formula & case & theory & remark & ΔBE(C 1s) vs. C bonded to H and 2 C in Hacac(g) [eV] \\
\hline
dried amorphous SiO2, with strained, exposed Si and 1.4 free OH per nm² & C atom (in C5H7O2; bonded to H and 2 C) of reacted acetylacetone (enol) (split into C5H7O2 (on Si) and H (on O)), coverage 0.69 per nm² & HSE06 ΔSCF on r2SCAN+rVV10 geometries & not checked against measurements; one small patch, and a learned potential made the glass; the surface is metastable, as it has a lower form; other products may be lower & 0.83 \\